Formula; Symmetry; Theory; Remark; Result
TmCo3B2; P6/mmm, no. 191; DFT-r2SCAN; -; "net magnetic moment excluding 4f moments 0.27 μB per formula unit; magnetization excluding 4f moments 0.050 T; Fermi-level spin polarization in percent (4f moments excluded) -5"
K2Sm2NpSe6; C2/m, no. 12; r2SCAN+rVV10; -; net magnetic moment excluding 4f moments 0.00 μB per formula unit
Nd3VO4Se3; Pm; DFT-r2SCAN; -; "net magnetic moment excluding 4f moments 2 μB per formula unit; magnetization excluding 4f moments 0.11 T"
NaPr2IrO6; P21/c; DFT-r2SCAN; -; net magnetic moment excluding 4f moments 0.00 μB per formula unit
HoCr2Al20; Fd-3m; DFT-r2SCAN; -; "net magnetic moment excluding 4f moments 3.16 μB per formula unit; magnetization excluding 4f moments 0.10 T; Fermi-level spin polarization in percent (4f moments excluded) 2"
Ba2Nd2Co4O11; P2/m; r2SCAN+U; -; net magnetic moment excluding 4f moments 0.00 μB per formula unit
SmCo4B; P6/mmm, no. 191; DFT-r2SCAN; -; "net magnetic moment excluding 4f moments 4.4 μB per formula unit; magnetization excluding 4f moments 0.68 T; Fermi-level spin polarization in percent (4f moments excluded) -29"
DyCoGa; Pnma, no. 62; DFT-r2SCAN; -; net magnetic moment excluding 4f moments 0.00 μB per formula unit
Pr6Fe13Cd; I4/mcm; DFT-r2SCAN; -; "net magnetic moment excluding 4f moments 30.65 μB per formula unit; magnetization excluding 4f moments 0.91 T; Fermi-level spin polarization in percent (4f moments excluded) -40"
Sm2Cu(SO4)2(TeO3)2; P-1, no. 2; DFT-r2SCAN; -; net magnetic moment excluding 4f moments 0.00 μB per formula unit
Cs2Pm2US6; C2/m, no. 12; r2SCAN+rVV10; -; net magnetic moment excluding 4f moments 0.00 μB per formula unit
CsErMnBr6; P312, no. 149; r2SCAN+U+rVV10; -; "net magnetic moment excluding 4f moments 5 μB per formula unit; magnetization excluding 4f moments 0.17 T"
Ba2Tb2Cu2Ti2O11; P4/mmm, no. 123; DFT-r2SCAN; -; net magnetic moment excluding 4f moments 0.00 μB per formula unit
NdMnSbO; P4/nmm; DFT-r2SCAN; -; net magnetic moment excluding 4f moments 0.00 μB per formula unit
Sm2Mn2Fe15; R-3m, no. 166; DFT-r2SCAN; -; "net magnetic moment excluding 4f moments 44.80 μB per formula unit; magnetization excluding 4f moments 1.94 T; Fermi-level spin polarization in percent (4f moments excluded) -66"
Ca3ErTi4O12; Pm, no. 6; r2SCAN+U; 4f levels left out; "net magnetic moment excluding 4f moments 1 μB per formula unit; magnetization excluding 4f moments 0.052 T; Fermi-level spin polarization in percent (4f moments excluded) 100"